Calculated properties

the reaction cyclo[CH(CH3)CH2CH2CH2CH2]* → cyclo[C(CH3)CH2CH2CH2CH2]* + H* on Ir(100) by harmonic transition-state theory on RPBE//rev-vdW-DF2 (remark: the reactant is unbound in this method, so this means little) => decadic logarithm of the forward rate coefficient in s⁻¹ at 200 °C 3.6, decadic logarithm of the forward rate coefficient in s⁻¹ at 300 °C 5.1, decadic logarithm of the forward rate coefficient in s⁻¹ at 400 °C 6.2
cubic AlAs, Be–vacancy complex (Be(Al)–V(As)), lowest formation energy configuration for each q by HSE06 (remark: not checked against measurements) => relaxation volume in charge state +2 with the Fermi level at the valence band maximum 7.1 Å³, relaxation volume for q = +2, E_F at the CBM 0.3 Å³, ∂E^f/∂ε_biax, (001) plane, tensile ε > 0, q = +2, E_F = VBM -35 meV/%, lowest slope of formation energy vs. tensile strain among defect orientations, uniaxial stress along [110], charge +2, Fermi level at the valence band maximum -22 meV/%, max ∂E_form/∂ε for [110] uniaxial stress, tension positive, maximum taken over orientations, charge state q = +2, ε_F = VBM -13 meV/%
individual Ta adatom on Ru(0001) at +3% (tensile) in-plane biaxial strain by transition-state theory on RPBE with r2SCAN+rVV10's prefactor (remark: not checked against measurements) => surface-diffusion hop rate per path, lowest-barrier direction, 25 °C 21000 s⁻¹, surface-diffusion hop rate per path, lowest-barrier direction, 100 °C 850000 s⁻¹, surface-diffusion hop rate per path, lowest-barrier direction, 250 °C 5.8e+07 s⁻¹, surface-diffusion hop rate per path, lowest-barrier direction, 400 °C 6e+08 s⁻¹
V_O near the interface of m-ZrO2 (001) over amorphous SiO2, site in the amorphous SiO2 film, 4.6 Å off interface 2, CN = 2 (Si) by HSE06 (remark: one site in one model) => integrated spin density in charge state +2 0.00 μ_B, R_min(Si-Si) across the vacancy (charge +2) 4.46 Å
near-interface N_O in an a-Al2O3/a-InGaZn4O7 stack, a-Al2O3 side, 0.8 Å from interface 1, local coordination 2 Al + 1 Zn by HSE06 (remark: one site in one model) => integrated spin density in charge state 0 1 μ_B, shortest bond length of the N atom, to Al, charge state 0 1.867 Å, atomic charge of N in the intrinsic atomic orbital basis, charge state 0 -0.88 e, maximum Hirshfeld spin moment on a single atom (N), charge state 0 0.76 μ_B
Si3≡Si• dangling bond near the HfO2/Si(001) interface, 0.6 Å into the Si from interface 1, the upper (001) face of Si against HfO2, total charge 0, reaction: Si-H + H′2 → Si-H′ + HH′ by HSE06 (remark: one path at one site in one model; an end point may not be fully relaxed; this method missed its lab check) => reaction energy 0.09 eV
amorphous In-Ga oxide (In:Ga = 1:1), O atom (bonded to 3 Ga; 2.91 Å from the defect) at an O vacancy holding two H (charge +2; as one H on metal and a hydroxyl; the missing O was bonded to 3 Ga; nearest metals Ga at 1.9 Å, Ga at 2.0 Å, Ga at 2.4 Å, In at 3.3 Å and Ga at 3.3 Å) by LAK on r2SCAN geometries (remark: such values missed their lab check; a learned potential made the glass) => oxygen-17 quadrupolar coupling C_Q 5.81 MHz
In2O3 (Ia-3) doped on In sites at an atomic ratio Se/(Se + In) = 6.25% (1.9×10²¹ cm⁻³), neutral impurity under periodic boundary conditions, site surrounded by 6 O, site-symmetry group 1, cell held at the undoped r2SCAN lattice, without spin-orbit coupling by LAK on r2SCAN geometries (remark: not checked against measurements; another form is close in energy, and other methods may prefer it) => computed centroid of the second-lowest in-gap impurity band, measured from the valence band maximum 0.65 eV, computed E_min − E_VBM of the second-lowest impurity band in the gap 0.39 eV, computed upper edge of the second-lowest dopant-induced band in the band gap above the valence-band maximum 0.71 eV, occupation of the second in-gap impurity band counted up from the lowest 100 %, Se site projection of the second-lowest in-gap defect band 15 %, share of the second-lowest impurity band in the gap residing on Se's neighboring atoms 66 %
a shorted capacitor of wurtzite Zn0.67Mg0.33O (0001) between C-ended TiC(111) electrodes, 8 cation planes thick, ordered alloy with zigzag chains of the rarer cation, rock-salt TiC strained to fit the film, single domain by RPBE on r2SCAN+rVV10 geometries (remark: not checked against measurements; the electrode is strained by up to 6.1%; an electrode reconstructed; an interface reacted; a band edge may be pinned at the Fermi level) => E_z in the film (+z along the out-of-plane polarization) -6.3 MV/cm
silanol-bearing α-cristobalite SiO2(101) (4.9 single SiOH/nm²), one impact of a neutral 50 eV Ar atom, incident along the normal, aimed at a point 0.1 Å from the highest Si atom, on a line that passes 0.87 Å from O at the top and 1.68 Å from H 0.1 Å above the top, slab at 0 K, at the moment of the greatest force on the projectile by r2SCAN+rVV10 on r2SCAN geometries (remark: not checked against measurements; one trajectory, not a mean) => potential energy V (zero for the slab at rest with the projectile far away) 16.31 eV
hexagonal La2O3 [P-3m1], Ti on La's site, charge +2, spin 1/2, about Cs symmetry by r2SCAN on HSE06 geometries => integrated spin density summed over all La sites -0.01 electrons, integrated spin density summed over all O sites 1.02 electrons, integrated spin density summed over all Ti sites -0.01 electrons
InGaZnO4 (amorphous, low density, 4.75 g/cm³), In atom (neighbours O at 2.00, 2.06, 2.12 and 2.13 Å; nearest metal In at 3.20 Å; 2.42 Å from the defect) at an O vacancy holding one H (charge 0; as H on metal; the missing O was bonded to 3 In; nearest metals In at 2.2 Å, In at 2.3 Å, In at 2.4 Å, Zn at 3.2 Å and In at 3.7 Å) by r2SCAN (remark: not checked against measurements; a learned potential made the glass; it may ionize in a larger cell; this method's Ga and In couplings were 30 to 70% too small in two measured radicals; the isotropic part lacks core polarization; this form is never the stable one in HSE06) => isotropic hyperfine constant A_iso of ¹¹⁵In -66.0 MHz, smallest-magnitude principal value of the ¹¹⁵In hyperfine tensor -58.0 MHz, ¹¹⁵In hyperfine interaction along the principal axis of second-strongest coupling -66.0 MHz, ¹¹⁵In HFCC (largest-magnitude principal component) -73.0 MHz